Calculated properties

1. CoNi₂ (space group Immm), (011)-oriented surface, terminated by a half-occupied layer of Co, with Ni beneath: r2SCAN tensile surface stress averaged over directions 1.3 N/m
2. Cs₂CoO₃ (space group Cmce), (021)-oriented surface, Cs-terminated, with O (out of CoO), Cs, O, Co (out of CoO), O and 2 O beneath, from the bulk band edges: r2SCAN+U electron affinity 1.64 eV
3. CaRuO4 (space group Pbcn), (111) surface, ending in half a plane of O over O, half a plane of O and 2 O: r2SCAN surface energy 0.48 J/m2
4. quartz (SiO₂) (space group P3₂21), V_O-Hf_Si: r2SCAN transition level above valence band (0/-1) 6.15 eV
5. NdAgPb (space group P6₃mc), (10-10)-oriented surface, AgPb-terminated, with 2 Nd beneath: r2SCAN tensile surface stress averaged over directions 0.9 N/m
6. CdTe₀.₇₄₃S₀.₂₅₇ (space group F-43m), substitutionally disordered alloy: HSE06 calculated band gap 1.51 eV
7. YF₃ (space group P-3c1), (10-11)-oriented surface, F-terminated, with a half-occupied layer of F, a half-occupied layer of F and Y beneath: r2SCAN surface energy 0.77 J/m2
8. marcasite-type RuTe2 (space group Pnnm), (110) surface, ending in Te over Te and 2 Ru: r2SCAN outer atoms move out from slab middle (Te) -0.12 Å